Calculations on ilmenite-type NbNaO3 (space group #148) with PBEsol, with HSE06's band energies yield an acoustic scattering fraction of the p-type resistivity ρ_ac/ρ (nearest 5%) of 5 %, a momentum scattering time of holes of 4 fs, a μ_p ∥ c (uniaxial crystal) of 1 cm2/V·s, a mobility of holes along the most favourable axis, computed using full matrix elements of 3 cm2/V·s, a thermopower magnitude at a hole density of 10¹⁸ cm⁻³ from the same model of 780 μV K⁻¹ and a m*_DOS,h (HSE06 bands) of 14.83 m_0.